Compound  System  Functional  Remark  Vacuum level at the polarization's positive face minus that at its negative face [eV]
a free-standing (011) film of 8 cation layers cut from polar orthorhombic (Pca21) HfO2  polar axis c, with 1 × (OH⁻ added on the positive face and H⁺ added on the negative face) per 37 Å² cell  LDA on r²SCAN+rVV10 geometries  not checked against measurements; sensitive to the arrangement of H  1.11
free-standing ZrO₂ slab (parent phase: polar orthorhombic Pca21, orientation: (001), cation layers: 6)  polar axis c, with 4 H2O taken up on each face per 27 Å² cell, faces named by its polarization as cut  PBEsol on r²SCAN+rVV10 geometries  not checked against measurements; the film left that phase as it relaxed, and what it became depends on the search; some molecules are loosely bound and turn easily; sensitive to the arrangement of H  -1.52
free-standing Hf₀.₅Zr₀.₅O₂ slab (parent phase: polar orthorhombic Pca21, orientation: (111), cation layers: 5)  polar axis c, Hf and Zr in alternate planes, with 4 × (O replaced by NH) on each face per 45 Å² cell  LDA on r²SCAN+rVV10 geometries  not checked against measurements; sensitive to the arrangement of H  -1.56